DFT results

Formula; System; Functional; Work function [eV]; measured
body-centered cubic Al (100); terminated by half a layer of Al, with Al beneath; DFT (r2SCAN); 4.23; Al (fcc, Fm-3m): work function 4.41 eV ((100) face)